isotropic Eliashberg theory in r²SCAN predicts that Ca8Mg [I4/mmm] has an isotropic Eliashberg T<sub>c</sub> of 0.0 K.